DFT results

Crystal  Case  Functional  Remark  log10 of the uptake rate ratio of W(110) to Si3N4 at 150 °C  log10 of the uptake rate ratio of W(110) to Si3N4 at 250 °C  log10 of the uptake rate ratio of W(110) to Si3N4 at 350 °C
bare W(110) vs. amorphous Si3N4 (4.3 nm⁻² NH2, 4.3 nm⁻² NH)  initial uptake of tetrakis(dimethylamido)hafnium after the inhibitor chlorotrimethylsilane (100 Pa; a layer with a one-molecule gap in each cell wherever it stays), precursor pressure of 10 Pa  transition-state theory on optB88-vdW//r²SCAN+rVV10 (no better than guessing on published processes)  r2SCAN+rVV10 missed its lab check on sticking probabilities; first steps on ideal surfaces, not a film's selectivity; one patch of a glass that a learned potential made; the slab has a lower form; this approach missed its lab check on selectivity; uptake on W(110) may be too high  0.3  1.9  3.3